Computed values

Experimentally, Ba0.5Sr0.5TiO3 (alloy, Pm-3m) has an optical gap of 3.2 eV (film, spin-coated at 8000 rpm on Si(100), annealed 850 C, reflectance Tauc plot). With HSE06, we obtain for BST50 in P4/mmm ((001) plane strained biaxially by -0.8%) a computed VBM–CBM gap of 3.24 eV.

With r²SCAN, we obtain for CoPdNi4 in C2/m (+1.5% uniaxial strain along [100]) a near-Fermi-level density of states (DOS, window half-width ≈ 0.2 eV) of 0.979 states/eV per atom, a near-E$_{F}$ spin polarization of -71.49 %, a largest atomic spin magnetic moment of 2.055 Bohr magnetons, a strain energy E$_{s}$ of 1.212 meV/atom and a uniaxial normal stress (compression negative) of 2.365 GPa.